Within r2SCAN, neutral interstitial Br (Br_{i}) in α-beryllium dibromide (30-atom cell, Be-rich) (remark: doubtful: it includes the strain energy of another functional's geometry) is found to have an E_f of 3.44 eV.

Within SevenNet-0 (machine-learned potential), a neutral Mo vacancy (V_{Mo}) in Mo6IrPt (space group Pm-3, #200) (32-atom cell, from the pure elements) is found to have an E_f of 1.98 eV.

Within SevenNet-l3i5 (machine-learned potential), a neutral Sb antisite on the Cd site (Sb_{Cd}) in a sheet of Cd2SbPS6 (30-atom cell, from the pure elements) is found to have an E_f of 0.58 eV.

Within r2SCAN, a neutral Sb vacancy (V_{Sb}) (site 1 of 6) in ordered Ga0.5Al0.5Sb (space group P3m1, #156) (36-atom cell, from the pure elements) (remark: doubtful: it includes the strain energy of another functional's geometry) is found to have an E_f of 2.93 eV.

A neutral In-on-As antisite in In6P3As2Sb (space group P-4m2) (24-atom cell, from the pure elements) was studied in MACE-MPA-0 (machine-learned potential), where its E_f equals 1.47 eV.

Within PBEsol, a neutral Cl vacancy in rock-salt CsCl (space group Fm-3m) (32-atom cell, Cs-rich) is found to have an E_f of 0.32 eV.

Within MACE-MPA-0 (machine-learned potential), a neutral Mo vacancy (V_{Mo}) in TaWMo2 (space group Fm-3m, #225) (32-atom cell, from the pure elements) is found to have an E_f of 3.55 eV.

Within PBE, a neutral Cu antisite on the Al site (Cu_{Al}) in ordered CuAl0.5Ga0.5Se2 (space group I-4, #82) (40-atom cell, from the pure elements) is found to have an E_f of 1.88 eV.

Within PBE, a neutral O vacancy (site 1 of 3) in Ta3VO8 (space group Cmmm) (24-atom cell, from the pure elements) is found to have an E_f of 5.74 eV.

Neutral interstitial Ge (Ge_{i}) in ordered Ge0.2Si0.8 (space group Cm, #8) (30-atom cell, Si-rich) was studied in MACE-MPA-0 (machine-learned potential), where its E_f equals 3.36 eV.

Within PBEsol, a neutral Si vacancy (V_{Si}) (site 1 of 2) in PdNiSi2 (space group Pmn21, #31) (32-atom cell, from the pure elements) is found to have an E_f of 1.57 eV.

Within LAK, a neutral interstitial H atom (H_{i}) in La5Sb3 (space group P63/mcm, #193) (32-atom cell, La-rich) (remark: doubtful: it includes the strain energy of another functional's geometry) is found to have an E_f of -1.11 eV.

Within PW91, a neutral Ag vacancy in K2AgBiSb2 (space group P-4m2) (24-atom cell, from the pure elements) (remark: doubtful: it includes the strain energy of another functional's geometry) is found to have an E_f of 0.54 eV.

Neutral interstitial O (O_{i}) in ordered Mg0.5Zn0.5O (space group P3m1, #156) (36-atom cell, from the pure elements) was studied in r2SCAN+D3(BJ), where its E_f equals 1.70 eV.

Within PBE, a neutral Sb vacancy (V_{Sb}) in half-Heusler YPdSb (24-atom cell, from the pure elements) is found to have an E_f of 3.80 eV.

Within PBE, a neutral C vacancy (V_{C}) in Zr4C3N (space group Pm-3m, #221) (32-atom cell, from the pure elements) is found to have an E_f of 1.20 eV.